r2SCAN+U shifted to the HSE06 gap gives monoclinic MoP$_4$O$_{12}$ (space group C2/c, #15) a refractive index n for 589 nm light polarised at 39° to the c axis of 1.73, a refractive index n$_b$ at 589 nm of 1.75 and a 589 nm refractive index along an indicatrix axis inclined at 11° to a of 1.99.

r2SCAN+U shifted to the HSE06 gap predicts that stibivanite-2M (VSb$_2$O$_5$) has a n(589 nm) nearly ⊥ bc of 2.12, a refractive index n$_b$ at 589 nm of 2.15 and a refractive index n for 589 nm light polarised at 8° to the c axis of 2.15.

r2SCAN+U shifted to the HSE06 gap predicts that monoclinic Ca$_2$HfVO$_6$ (space group P2$_1$/c, #14) has a n(589 nm) nearly ⊥ bc of 2.19, a refractive index n for 589 nm light polarised at 8° to the c axis of 2.25 and a refractive index n$_b$ at 589 nm of 2.26.

r2SCAN shifted to the HSE06 gap gives monoclinic Bi$_3$GaO$_6$ (space group P2$_1$/c, #14) a refractive index n for 589 nm light polarised at 50° to the c axis of 2.64, a refractive index n$_b$ at 589 nm of 2.66 and a 589 nm refractive index along an indicatrix axis inclined at 16° to a of 2.67.

r2SCAN shifted to the HSE06 gap gives rhombohedral AcCoH$_6$ (space group R-3m, #166) a RI at 589 nm (polarization ⊥ c) of 2.32 and a c-axis refractive index at 589 nm of 2.35.

r2SCAN+rVV10 shifted to the HSE06 gap predicts that rhombohedral GaF$_3$·3H$_2$O (space group R3m, #160) has a RI at 589 nm (polarization ⊥ c) of 1.46 and a c-axis refractive index at 589 nm of 1.40.

r2SCAN shifted to the HSE06 gap gives monoclinic Bi$_{14}$O$_{16}$(SeO$_4$)$_5$ (space group C2, #5) an index of refraction at 589 nm for light polarized perpendicular to the ab-plane of 2.20, a refractive index n$_b$ at 589 nm of 2.25 and a refractive index for 589 nm light polarised parallel to the a-axis of 2.27.

r2SCAN+rVV10 shifted to the HSE06 gap gives orthorhombic C$_3$H$_5$NO$_2$SZn (space group P2$_1$2$_1$2$_1$, #19) a refractive index for 589 nm light polarised parallel to the a-axis of 1.86, a refractive index n$_b$ at 589 nm of 1.80 and a c-axis refractive index at 589 nm of 1.86.

r2SCAN shifted to the HSE06 gap predicts that stibiotantalite (TaSbO$_4$) has a refractive index for 589 nm light polarised parallel to the a-axis of 2.37, a refractive index n$_b$ at 589 nm of 2.27 and a c-axis refractive index at 589 nm of 2.31. When TaSbO4 (Pna21) is measured, the refractive index is 2.374 (stibiotantalite, at 589 nm, least principal value, natural mineral) and the refractive index is 2.457 (stibiotantalite, at 589 nm, greatest principal value).

r2SCAN shifted to the HSE06 gap predicts that TlSc5S8 (space group C2/m) has a refractive index n for 589 nm light polarised at 32° to the c axis of 2.68, a 589 nm refractive index along an indicatrix axis inclined at 47° to a of 2.80 and a refractive index n$_b$ at 589 nm of 2.82.

r2SCAN shifted to the HSE06 gap gives FrGeF5 (space group Imma) a refractive index for 589 nm light polarised parallel to the a-axis of 1.46, a refractive index n$_b$ at 589 nm of 1.45 and a c-axis refractive index at 589 nm of 1.45.

r2SCAN+rVV10 shifted to the HSE06 gap gives orthorhombic Cs$_2$CoTiS$_4$ (space group Fddd, #70) a refractive index for 589 nm light polarised parallel to the a-axis of 2.33, a refractive index n$_b$ at 589 nm of 2.01 and a c-axis refractive index at 589 nm of 1.99.

r2SCAN+U shifted to the HSE06 gap predicts that trigonal LaUMoO$_6$ (space group P-31c, #163) has a RI at 589 nm (polarization ⊥ c) of 2.33 and a c-axis refractive index at 589 nm of 2.15.

r2SCAN shifted to the HSE06 gap gives CuInGeS4 (space group I-4) a RI at 589 nm (polarization ⊥ c) of 2.73 and a c-axis refractive index at 589 nm of 2.68.

r2SCAN+rVV10 shifted to the HSE06 gap gives orthorhombic CsErCdTe$_3$ (space group Cmcm, #63) a refractive index for 589 nm light polarised parallel to the a-axis of 2.88, a refractive index n$_b$ at 589 nm of 2.63 and a c-axis refractive index at 589 nm of 2.88.

r2SCAN shifted to the HSE06 gap gives Cr2VS4 (space group Cm) a refractive index n for 589 nm light polarised at 41° to the c axis of 2.67, a real part of the refractive index at 589 nm with the electric field 42° off the b axis of 2.75 and a n(589 nm) nearly ⊥ bc of 3.12.

r2SCAN+rVV10 shifted to the HSE06 gap gives rhombohedral Bi$_2$MgS$_4$ (space group R-3m, #166) a RI at 589 nm (polarization ⊥ c) of 3.58 and a c-axis refractive index at 589 nm of 3.42.

r2SCAN shifted to the HSE06 gap gives monoclinic BaTmF$_5$ (space group C2/c, #15) a 589 nm refractive index along an indicatrix axis inclined at 37° to a of 1.54, a refractive index n for 589 nm light polarised at 39° to the c axis of 1.55 and a refractive index n$_b$ at 589 nm of 1.56.

r2SCAN shifted to the HSE06 gap predicts that monoclinic Ga$_2$SeS$_2$ (space group Cc, #9) has a 589 nm refractive index along an indicatrix axis inclined at 10° to a of 2.51, a refractive index n$_b$ at 589 nm of 2.54 and a RI at 589 nm (close to the ab-plane normal) of 2.56.

r2SCAN+rVV10 shifted to the HSE06 gap gives triclinic C$_9$H$_{11}$Cu$_2$N$_{15}$ (space group P-1, #2) a real part of the refractive index at 589 nm with the electric field 45° off the b axis of 1.67, a refractive index n for 589 nm light polarised at 46° to the c axis of 1.89 and a real part of the refractive index at 589 nm with the electric field 46° off the b axis of 2.04.

r2SCAN shifted to the HSE06 gap predicts that monoclinic TlBiP$_2$S$_7$ (space group P2$_1$/c, #14) has a 589 nm refractive index along an indicatrix axis inclined at 4° to a of 2.69, a refractive index n$_b$ at 589 nm of 2.72 and a RI at 589 nm (close to the ab-plane normal) of 2.82.

r2SCAN+rVV10 shifted to the HSE06 gap predicts that NaLi2CeBi2 (space group P-3m1) has a RI at 589 nm (polarization ⊥ c) of 3.87 and a c-axis refractive index at 589 nm of 3.67.

r2SCAN+U+rVV10 shifted to the HSE06 gap predicts that NaAgMnI4 (space group I-4) has a RI at 589 nm (polarization ⊥ c) of 2.01 and a c-axis refractive index at 589 nm of 2.00.

r2SCAN+U+rVV10 shifted to the HSE06 gap gives K2MnBr4Cl2 (space group C2/m) a refractive index n for 589 nm light polarised at 13° to the c axis of 2.87, a 589 nm refractive index along an indicatrix axis inclined at 26° to a of 2.79 and a real part of the refractive index at 589 nm with the electric field 8° off the b axis of 3.36.

r2SCAN+rVV10 shifted to the HSE06 gap predicts that monoclinic HfZrSe$_4$ (space group C2/m, #12) has a refractive index at 589 nm normal to the bc plane of 3.35, a refractive index n$_b$ at 589 nm of 4.68 and a c-axis refractive index at 589 nm of 4.73.

r2SCAN+rVV10 shifted to the HSE06 gap gives monoclinic KCdBr$_2$F (space group P2$_1$/m, #11) a 589 nm refractive index along an indicatrix axis inclined at 29° to a of 1.74, a refractive index n for 589 nm light polarised at 53° to the c axis of 1.79 and a refractive index n$_b$ at 589 nm of 1.81.

r2SCAN+rVV10 shifted to the HSE06 gap gives triclinic C$_9$H$_{13}$AgBr$_2$N$_4$S (space group P-1, #2) a refractive index n for 589 nm light polarised at 35° to the c axis of 1.72, a refractive index at 589 nm nearly normal to the ac plane of 1.81 and a 589 nm refractive index along an indicatrix axis inclined at 15° to a of 1.92.

r2SCAN shifted to the HSE06 gap gives RbCaH2F (space group P4/mmm) a RI at 589 nm (polarization ⊥ c) of 1.64 and a c-axis refractive index at 589 nm of 1.61.

r2SCAN+U+rVV10 shifted to the HSE06 gap gives monoclinic RbCaCoBr$_5$ (space group C2/c, #15) a 589 nm refractive index along an indicatrix axis inclined at 11° to a of 1.74, a refractive index n$_b$ at 589 nm of 1.76 and a refractive index n for 589 nm light polarised at 12° to the c axis of 1.77.

r2SCAN shifted to the HSE06 gap predicts that orthorhombic SbO(AsO$_4$) (space group P2$_1$2$_1$2$_1$, #19) has a refractive index for 589 nm light polarised parallel to the a-axis of 1.77, a refractive index n$_b$ at 589 nm of 1.79 and a c-axis refractive index at 589 nm of 1.76.

r2SCAN+rVV10 shifted to the HSE06 gap predicts that monoclinic Na$_2$Sr$_3$CeS$_6$ (space group C2/m, #12) has a refractive index n$_b$ at 589 nm of 2.36, a n(589 nm) nearly ⊥ bc of 2.38 and a refractive index n for 589 nm light polarised at 5° to the c axis of 2.44.

r2SCAN shifted to the HSE06 gap predicts that hexagonal RaGa$_2$O$_4$ (space group P6$_3$22, #182) has a RI at 589 nm (polarization ⊥ c) of 1.79 and a c-axis refractive index at 589 nm of 1.77.